formula & case & method & remark & internuclear distance of the oxygen-silicon bond [Å] & distance from surface O to the bonded Si atom of the adsorbate [Å] \\
\hline
α-cristobalite SiO₂(101) slab with single (Q3) silanols at a coverage of 4.9 nm⁻² & surface O atom (bonded to Si, and to Si of the adsorbate; level with the adsorbate-free surface's top heavy atom) beside the adsorbed product of the step O-H* + SiMe3(NC4H8) → O-SiMe2(NC4H8)* + CH4, surface concentration Γ = 0.61 nm⁻² & r2SCAN+rVV10 & the product may have lower forms & 1.61 & 1.64 \\